Calculated properties

Compound  Case  Functional  Remark  Log10 of the forward rate constant in s⁻¹ (200 °C)  Log10 of the forward rate constant in s⁻¹ (300 °C)  Log10 of the forward rate constant in s⁻¹ (400 °C)  Log10 of the backward rate constant in s⁻¹ (300 °C, per site at unit coverages)  Log10 of the reaction probability per collision from the gas (300 °C, if the layer doesn't block it)
CO(ads) → C(ads) + O(ads) on Ir(111) covered with 3.9 C atoms nm⁻²  simulation cell of 1.03 nm² in the surface plane  harmonic transition-state theory on RPBE//rev-vdW-DF2  the barrier may be too high, as the path starts above the reactants' lowest state; the search may have missed a lower arrangement of the layer  -31.7  -24.0  -18.7  0.1  -26.6